Calculated properties

DFT-PBE gives Cd1 Hg5 S6 [Pm] a mean bond length between the S site and its 4 nearest neighbours of 2.590 Å.